First-principles data

Crystal & Symmetry & System & Method & Remark & Result \\
\hline
AlSnS2 & R-3m & (11-20) surface, 3.5 Å film & SCAN+rVV10 & - & DOS within ~0.2 eV of EF 0.188 states/eV per atom \\
tetragonal FeRhSe2 & No. 115 & two-dimensional crystal, 3L & r²SCAN-L & - & vacuum work function 4.07 eV \\
cubic Li2S & - & - & HSE06 & - & calculated bandgap 4.34 eV \\
rhombohedral CrNbCN & No. 160 & Nb_Cr^×, simulation box of 28 atoms & PBEsol & - & DOS within ~0.4 eV of EF 0.390 states/eV per atom; degree of spin polarisation around EF 3.88 %; M_tot per cell 8.944 μ_B; highest spin magnetic moment among all atomic sites 1.515 μ_B \\
monoclinic SrTaF7 & No. 11 & (010) slab, slab thickness = 14.4 Å & HSE06 & - & IP 10.83 eV \\
rhombohedral CaFe2BiO6 & No. 146 & Mn_Fe (site 2 of 2), with 25% manganese & r2SCAN & - & lattice parameter along the a axis 5.443 Å; c-axis length 13.37 Å; doped-site bond distance d_avg, averaged over the 6 nearest neighbours 1.922 Å; atomic volume change ΔΩ/Ω0 -0.556 % \\
ZrPdSi & P-62m & (10-10) surface, 5.7 Å film & PBEsol+DMFT & - & largest lasting magnetic moment of any d shell in the paramagnetic regime 0.027 μ_B; largest instantaneous d-shell moment m_inst 0.810 μ_B; quasiparticle mass enhancement 1.008 \\
tetragonal Nb3Si2 & No. 127 & (100) slab, slab thickness = 10.1 Å & HSE06 & doubtful: it includes the strain energy of another functional's geometry & surface energy σ 2.72 J m⁻² \\
orthorhombic Ta3NbP4 & No. 25 & Va_P^× (site 3 of 4), relative to the pure elements, supercell of 32 atoms & r²SCAN+rVV10 & doubtful: it includes the strain energy of another functional's geometry & defect formation energy 4.71 eV \\
triclinic K2MnHgCl6 & No. 2 & (110) slab, slab thickness = 7.2 Å & HISS & not the ground state & conduction band minimum below the vacuum level 3.18 eV \\
tetragonal SrCuGe & No. 129 & Sr_Cu^×, relative to the pure elements, supercell of 24 atoms & PBEsol & - & defect formation energy 1.94 eV \\
Heusler MnFe2Al & Fm-3m & Ni substituting for Mn, 1 in 8 & PBEsol & not the ground state & DOS within ~0.4 eV of EF 1.000 states/eV per atom; degree of spin polarisation around EF 56.18 %; M_tot per cell 15.14 μ_B; highest spin magnetic moment among all atomic sites 2.165 μ_B \\